Simulation summary

Q: What does DFT (LDA) give for MgGeF$_{6}$ [Fm$\bar{3}$m]?
A: The mean electronic relative permittivity is 1.930, the long-wavelength refractive index (mean over directions) is 1.389 and the birefringence (extraordinary less ordinary index) is 0.000.

Q: What does RPA@r²SCAN give for Mo3Ru [Immm]?
A: The formation energy is 0.1 eV/atom.

Q: What does DFT-HSE06 give for MgCdZn5Se7 [R3m]?
A: The calculated smallest direct gap is 2.114 eV.

Task: estimate the MS2 result for YHfPt$_{4}$Ga$_{2}$ [P$\bar{6}$m2].
Answer: density of states within about 0.2 eV of the Fermi level 0.475 states/eV per atom